Computed values

We ran harmonic transition-state theory on rev-vdW-DF2 on the formation of CH3C(CH3)OH* and H* from CH3CH(CH3)OH* on the Ru(0001) slab with EtCp preadsorbed at a surface density of 1.9 nm⁻² (1.59 nm² of surface per periodic cell) (remark: this method missed its lab check on clean surfaces' barriers; any barrier to entering the layer is left out; may be too fast, as any rise to the separated fragments isn't counted) and found that its decadic logarithm of the reactive sticking coefficient at 300 °C in the absence of blocking by the layer is -6.0.

When the gas-phase dissociative ionization e⁻ + ZrCl4(py) → ZrCl3(py) + Cl⁺ + 2 e⁻ (py: pyridine) is calculated with PBE0-D3(BJ)//ωB97X-D3(BJ) (remark: not checked against measurements), the minimum energy thermochemically required for the reaction at 0 K is 17.52 eV.

When an O atom (bonded to 1 In, 1 Ga and 1 Zn at 1.83 to 2.19 Å) in amorphous InGaZnO4 of low density (5.24 g/cm³) (defect-free, quenched sample 7) is calculated with LAK on r2SCAN geometries (remark: such values missed their lab check; a learned potential made the glass), the nuclear quadrupole coupling constant C_Q of ¹⁷O is 4.93 MHz.

When an ordered monolayer of the thiol C6H5F9S (R-SH → RS* + H*, R = 1H,1H,2H,2H-perfluorohexyl, H* on a surface anion) on adsorbate-free monoclinic WO3(001) surface (grafting density 3.69 molecules/nm², 2 per simulation cell) is calculated with optB88-vdW on rev-vdW-DF2 geometries (remark: this kind of calculation missed its lab check; such changes were mostly too negative; protons moved, so the layer isn't quite the equation's product), the work function shift relative to the uncoated surface, from the vacuum potential step in the absence of band bending is -0.57 eV.

We ran r2SCAN meta-GGA on polar orthorhombic (Pca21) HfO2 with Sc on 6.25% of the cation sites and compensating vacancies on 1.56% of the O sites (stress-free, one quasi-random Hf30Sc2O63 cell) (remark: not checked against measurements) and found that its unit-cell dimension a is 5.240 Å, its unit-cell parameter b is 5.030 Å and its lattice constant c is 5.071 Å.

When the gas-phase dissociative ionization e⁻ + BMe(OiPr) → BMe + OiPr⁺ (rearranged) + 2 e⁻ is calculated with ωB97M-V//ωB97X-D3(BJ) (remark: not checked against measurements), the minimum energy thermochemically required for the reaction at 0 K is 10.19 eV.

We ran r2SCAN meta-GGA on a Pd_Zr center in baddeleyite (ZrO2) (charge state 0) and found that its Bader atomic charge at a single Zr site (distance to defect centre: 3.3 Å) is 2.66 e, its ⟨q_Bader⟩ over 2 Zr atoms at 3.4 Å from the defect centre is 2.66 e, its Bader atomic charge at a single O site (distance to defect centre: 3.5 Å) is -1.30 e, its Bader atomic charge at a single Zr site (distance to defect centre: 3.6 Å) is 2.67 e, its Bader atomic charge at a single Zr site (distance to defect centre: 3.7 Å) is 2.65 e and its Bader atomic charge at a single O site (distance to defect centre: 3.7 Å) is -1.30 e.

We ran optB86b-vdW on the ZrS2 (top)/GaSe (bottom) bilayer with antiparallel orientation and AbbA BaC stacking (sites labeled bottom to top, uppercase for anions and lowercase for cations, strained to the same lattice parameter) (remark: not checked against measurements; sensitive to the choice of valence shells) and found that its vdW gap d_vdW (atomic plane to atomic plane) is 3.141 Å.